DFT results

At the r2SCAN ΔSCF on r2SCAN+rVV10 geometries level, a C atom (in a molecule with no bond to the surface; bonded to 2 H, N and C) of intact adsorbed (3-aminopropyl)triethoxysilane on α-cristobalite SiO2(101) with 2.4 OSiMe3 and 2.4 OH per nm² (coverage 0.61 per nm²) (remark: not checked against measurements; one of several forms of this termination) shows a core-level C 1s binding-energy shift (relative to C bonded to 2 H, N and C in gaseous APTES) of -0.50 eV, an initial-state part of the C 1s shift (relative to C bonded to 2 H, N and C in gaseous APTES) of 0.39 eV and a final-state (screening) part of the C 1s shift (relative to C bonded to 2 H, N and C in gaseous APTES) of -0.89 eV.
At the PBEsol ΔSCF on r2SCAN+rVV10 geometries level, a C atom (bonded to 3 H and Si; one of 3 alike) of intact adsorbed SiMe3Cl on clean monoclinic HfO2(001) slab (surface coverage 0.95 nm⁻²) (remark: not checked against measurements; the surface is metastable, as it has a lower form; at best metastable, as a reacted form is lower; a bond of the surface opens) shows a C 1s binding energy minus that of C bonded to 3 H and one Si in Si(CH3)3Cl gas of 0.19 eV.